crystal, symmetry, case, method, result
Ta2Ru2IrCo3, C2/m, +0.75% biaxial strain in the (001) plane, GGA-PBEsol, maximum distance from Ru to its first-shell neighbors 2.683 Å; (001) out-of-plane strain -0.424 %
RuIr5, C2/m, -1.2% uniaxial strain along [001], r²SCAN, maximum distance from Ru to its first-shell neighbors 2.727 Å; mean lateral strain ε_lat 0.274 %
Ru₃Pt, #44, biaxially strained by +0.75% in the (001) plane, r²SCAN, maximum distance from Ru to its first-shell neighbors 2.749 Å; (001) out-of-plane strain -0.536 %
RuRh, #5, biaxially strained by +1% in the (010) plane, r²SCAN, maximum distance from Ru to its first-shell neighbors 2.744 Å; (010) out-of-plane strain -0.669 %
TaNbRu₅Pt, #25, -, GGA-PBE, maximum distance from Ru to its first-shell neighbors 2.792 Å